LDA predicts that w-GaN:B with B at 16.7% of cation sites ((0001) thin film, in-plane biaxial strain 0%, one Ga40B8N48 quasirandom supercell, homogeneous ferroelectric switching along the path through the planar h-BN-like configuration) (remark: not checked against measurements) has a ferroelectric switching energy barrier of 437.0 meV per formula unit and an energy of the polarization-reversed state with respect to the starting state, for a fixed dopant arrangement of 2.5 meV per formula unit.

r2SCAN+rVV10 predicts that Te-doped polar orthorhombic HfO2 (Pca2₁) with Te on 12.5% of cation sites (mechanically free, single SQS configuration Hf28Te4O64, uniform polarization flip, spacer layers turn polar and polar layers turn into spacers) (remark: not checked against measurements) has a ferroelectric switching energy barrier of 102.0 meV per formula unit, an energy of the polarization-reversed state with respect to the starting state, for a fixed dopant arrangement of 7.7 meV per formula unit and a spontaneous polarisation along c, taken as half the switched charge of 43.8 μC cm⁻².

PBEsol gives polar orthorhombic (Pca21) ZrO2 with Gd on 6.25% of the cation sites and compensating vacancies on 1.56% of the O sites ((001) film at -2% biaxial strain, one quasi-random Zr30Gd2O63 cell, uniform polarization reversal with the polar and spacer layers swapping roles) (remark: not checked against measurements) a ferroelectric switching energy barrier of 23.9 meV per formula unit, an energy of the polarization-reversed state with respect to the starting state, for a fixed dopant arrangement of 13.9 meV per formula unit and a spontaneous polarisation along c, taken as half the switched charge of 52.7 μC cm⁻².

PBEsol predicts that wurtzite GaN with Lu on 8.33% of the cation sites ((0001) film at +1% biaxial strain, one quasi-random Ga44Lu4N48 cell, lowest unconstrained path found for polarization reversal in 48 formula units) (remark: not checked against measurements) has a ferroelectric switching energy barrier of 95.9 meV per formula unit.

PBEsol gives polar orthorhombic (Pca21) HfO2 with Pb on 6.25% of the cation sites and compensating vacancies on 3.12% of the O sites (stress-free, one quasi-random Hf30Pb2O62 cell, lowest unconstrained path found for polarization reversal in 32 formula units) (remark: not checked against measurements) a ferroelectric switching energy barrier of 30.7 meV per formula unit.

HSE06 on r2SCAN+rVV10 geometries gives wurtzite ZnO doped with Mg (25% of all cation sites), with the dopants filling adjacent c-planes in sequence (free of stress, Zn36Mg12O48 per cell, coherent 180° polarization switching through the hexagonal layered form) (remark: not checked against measurements) a ferroelectric switching energy barrier of 83.9 meV per formula unit.

r2SCAN+rVV10 gives w-Al0.83Sc0.17N:Gd with Gd at 4.17% of cation sites (0 GPa, one Al38Sc8Gd2N48 quasirandom supercell, spatially uniform +P to −P switching through P6_3/mmc) (remark: not checked against measurements) a ferroelectric switching energy barrier of 173.2 meV per formula unit and an energy of the polarization-reversed state with respect to the starting state, for a fixed dopant arrangement of 0.8 meV per formula unit.

r2SCAN gives polar orthorhombic (Pca21) Hf0.5Zr0.5O2 ((001) film, +1% biaxial strain, Hf16Zr16O64 SQS cell, homogeneous polarization switching via the tetragonal phase) (remark: not checked against measurements) a ferroelectric switching energy barrier of 60.7 meV per formula unit and a spontaneous polarisation along c, taken as half the switched charge of 48.0 μC cm⁻².

r2SCAN+rVV10 predicts that Li and Zr co-doped wurtzite GaN (4.17% and 8.33% of cation sites, respectively) (σ = 0, Ga42Zr4Li2N48 SQS (one configuration), lowest path found for P reversal of 48 f.u., no constraint on the path) (remark: not checked against measurements) has a ferroelectric switching energy barrier of 95.0 meV per formula unit.

r2SCAN gives w-AlN:Yb with Yb at 33.3% of cation sites (σ = 0, Al32Yb16N48 SQS (one configuration), lowest path found for P reversal of 48 f.u., no constraint on the path) (remark: not checked against measurements) a ferroelectric switching energy barrier of 44.1 meV per formula unit.

PBEsol gives aluminum-doped HfO2 in the polar Pca2_1 phase, Al on 18.8% of cation sites with compensating V_O on 4.69% of O sites (stress-free, one Hf26Al6O61 SQS, homogeneous ferroelectric reversal, oxygen shifting across the cation planes via the Pbcm phase) (remark: not checked against measurements; the polar phase is strongly distorted) a ferroelectric switching energy barrier of 152.2 meV per formula unit, an energy of the polarization-reversed state with respect to the starting state, for a fixed dopant arrangement of -13.5 meV per formula unit and a spontaneous polarisation along c, taken as half the switched charge of 84.0 μC cm⁻².

PBEsol predicts that polar orthorhombic (Pca21) Hf0.75Zr0.25O2 (σ = 0, Hf24Zr8O64 SQS (one configuration), lowest path found for P reversal of 32 f.u., no constraint on the path) (remark: not checked against measurements) has a ferroelectric switching energy barrier of 58.1 meV per formula unit.

r2SCAN predicts that w-Al0.67Sc0.33N:B with B at 8.33% of cation sites (σ = 0, Al28Sc16B4N48 SQS (one configuration), lowest path found for P reversal of 48 f.u., no constraint on the path) (remark: not checked against measurements) has a ferroelectric switching energy barrier of 49.7 meV per formula unit.

r2SCAN+rVV10 predicts that strontium-doped HfO2 in the polar Pca2_1 phase, Sr on 3.12% of cation sites with compensating V_O on 1.56% of O sites ((001) film, 0% biaxial strain, one Hf31SrO63 SQS, lowest-barrier unconstrained switching path found, 32 f.u.) (remark: not checked against measurements) has a ferroelectric switching energy barrier of 36.0 meV per formula unit.

PBEsol predicts that antimony-doped ZrO2 in the polar Pca2_1 phase, Sb on 12.5% of cation sites with compensating V_O on 3.12% of O sites (zero stress, one Zr28Sb4O62 SQS supercell, coherent switching path through the t-phase) (remark: not checked against measurements; probably an upper bound) has a ferroelectric switching energy barrier of 32.7 meV per formula unit.

LDA predicts that polar orthorhombic (Pca21) ZrO2 with La on 6.25% of the cation sites and Nb on 6.25% of the cation sites (stress-free, one quasi-random Zr28La2Nb2O64 cell, uniform polarization reversal with the polar and spacer layers swapping roles) (remark: not checked against measurements) has a ferroelectric switching energy barrier of 25.5 meV per formula unit, an energy of the polarization-reversed state with respect to the starting state, for a fixed dopant arrangement of -2.6 meV per formula unit and a spontaneous polarisation along c, taken as half the switched charge of 54.5 μC cm⁻².